Simulation summary

hexagonal Gd2O3 (P-3m1), Er substituting for Gd, 1 in 12
functional: GGA-PBEsol
total spin magnetic moment of the cell: 80 μB
max. atomic spin moment ms: 6.759 μB

24R-SiC, Re on the Si site (site 6 of 8), 4.17% Re-doped
functional: r²SCAN+D3(BJ)
remark: doubtful: the moment doesn't fit the electron count, so bands are partly filled on this k-mesh
total spin magnetic moment of the cell: 1.479 μB
max. atomic spin moment ms: 0.579 μB

FrRbMnF₅ (Pmmm), Ge on the Mn site, 1/4 substitution
functional: r²SCAN
remark: doubtful: the cell isn't fully relaxed
total spin magnetic moment of the cell: 5 μB
max. atomic spin moment ms: 4.326 μB

Li₃TaO₄ (P2/c), N on the O site (5-fold site), 1/16 substitution
functional: OFR2
remark: doubtful
total spin magnetic moment of the cell: 1 μB

TaPtAl (F-43m), neutral Al-on-Pt antisite, 24-atom cell
functional: optB86b-vdW
total spin magnetic moment of the cell: 1 μB
max. atomic spin moment ms: 0.150 μB

GaAlBAs₃ (Cm), Sn on the As site (site 1 of 3), 1/18 substitution
functional: optB88-vdW
remark: doubtful
total spin magnetic moment of the cell: 0.333 μB
max. atomic spin moment ms: 0.058 μB

ordered AlP₀.₅As₀.₂₅Sb₀.₂₅ (P3m1), neutral Al monovacancy (next to 1 As and 3 Sb), supercell size: 72 atoms
functional: OFR2
remark: doubtful: the moment doesn't fit the electron count, so bands are partly filled on this k-mesh
total spin magnetic moment of the cell: 0.501 μB
max. atomic spin moment ms: 0.035 μB

Hf₂ZrN₄ (Cmcm), neutral N monovacancy (next to 3 Hf and 2 Zr), supercell size: 42 atoms
functional: HSE
remark: doubtful
total spin magnetic moment of the cell: 0.000 μB
max. atomic spin moment ms: 0.000 μB

wurtzite-derived ZnSiN₂, Ni on the Si site, 1/8 substitution
functional: r²SCAN
total spin magnetic moment of the cell: 2 μB
max. atomic spin moment ms: 1.263 μB

Mg2Ni3O8 (C2/m), Rh substituting for Ni (site 1 of 2), 1 in 6
functional: r²SCAN+rVV10
total spin magnetic moment of the cell: 1 μB
max. atomic spin moment ms: 0.587 μB

Zn₆Se₅Te (P3m1), Cl on the Se site (site 1 of 5), 20% Cl-doped
functional: GGA-PBEsol
remark: doubtful
total spin magnetic moment of the cell: 0.277 μB
max. atomic spin moment ms: 0.086 μB

MnAlSi (I4mm), Bi on the Si site, 1/16 substitution
functional: DFT-LDA
total spin magnetic moment of the cell: 0.980 μB
max. atomic spin moment ms: 0.180 μB